Computed values

r2SCAN run on Be2B, slab model of the (111) surface, thickness ~11 Å, Mn replacing the outermost Be atoms finished: vacuum work function = 3.59 eV
LDA run on MoB2(10-10) surface (space group P63/mmc, No. 194), 10.1 Å thin film finished: vacuum work function = 4.86 eV
PBEsol run on NaCl-type CeS(110) surface, 5.9 Å thin film finished: vacuum work function = 2.51 eV [observed: CeS (phase not stated): work function 3.66 eV (1500 K, thermionic emission)]
r2SCAN run on B1 SiC(001) surface, 8.1 Å thin film finished: vacuum work function = 4.72 eV [observed: SiC (phase not stated): work function 3.5 eV (effective Richardson value, thermionic emission)]
PBE run on Ge4Si3C(11-20) surface (space group P3m1, No. 156), 5.7 Å thin film finished: vacuum work function = 4.75 eV
PBEsol run on face-centered tetragonal In(001) surface, 6.5 Å thin film finished: vacuum work function = 4.17 eV [observed: In (I4/mmm): work function 4.09 eV (polycrystal, photoelectric effect)]
LDA run on ZnGeS3, freestanding sheet (remark: doubtful) finished: vacuum work function = 6.69 eV
PBE run on chi-WCo3(0001) surface, 8.1 Å thin film finished: vacuum work function = 4.79 eV
revPBE run on Hf2S (space group P63/mmc), (10-10) surface, 5.9 Å film finished: vacuum work function = 3.86 eV
PBE run on Rh, slab model of the (111) surface, thickness ~9 Å, Cu replacing the outermost Rh atoms finished: vacuum work function = 4.67 eV
rVV10 run on MoSeTe (space group Pmn21, No. 31), freestanding sheet, 4-layer (remark: doubtful) finished: vacuum work function = 4.99 eV
PBE run on KHg2(110) surface (space group Imma, No. 74), 9.0 Å thin film finished: vacuum work function = 2.78 eV
rev-vdW-DF2 run on β-MoSi2 (space group P6222), (0001) surface, 4.4 Å film finished: vacuum work function = 4.45 eV [observed: MoSi2 (I4/mmm): work function 4.73 eV]
PBEsol run on CoSi2(110) surface (space group P4/mmm, No. 123), 5.7 Å thin film finished: vacuum work function = 4.86 eV [observed: CoSi2 (Fm-3m): work function 4.55 eV (polycrystal)]
PBEsol run on LiTlGe(10-10) surface (space group P63mc, No. 186), 15.6 Å thin film finished: vacuum work function = 4.05 eV
PBE run on PtSn4-type IrSn4(110) surface, 8.5 Å thin film finished: vacuum work function = 4.19 eV
r²SCAN+rVV10+SOC run on PtAuSn8, slab model of the (010) surface, thickness t ≈ 12 Å (ordered-cell indices) finished: vacuum work function = 4.23 eV
PBE run on PdAu(110) surface (space group P4/nmm, No. 129), 6.1 Å thin film finished: vacuum work function = 5.19 eV
revPBE run on PtInGa(110) surface (space group F-43m, No. 216), 10.9 Å thin film finished: vacuum work function = 4.06 eV
r2SCAN run on ZrGa3, slab model of the (100) surface, ~10 Å thick finished: vacuum work function = 4.27 eV
r2SCAN run on PtNiSi2(110) surface (space group Pmc21, No. 26), 8.8 Å thin film finished: vacuum work function = 4.87 eV
HSE06 run on LiPt, slab model of the (11-20) surface, thickness ~8 Å, Au replacing the outermost Li atoms finished: vacuum work function = 5.24 eV
r2SCAN run on HfWO4(010) surface (space group Cmmm, No. 65), 10.4 Å thin film finished: vacuum work function = 3.03 eV
PBEsol run on Ru3Rh(001) surface (space group Cmcm, No. 63), 4.3 Å thin film finished: vacuum work function = 5.25 eV